DFT results

Within LDA, In2Al2BP5 [Cm] (remark: doubtful: it includes the strain energy of another functional's geometry) is found to have a formation energy of -0.27 eV per atom.
Within GGA-PBEsol, SrCoAl2 [P21/m] is found to have a formation energy of -0.29 eV per atom.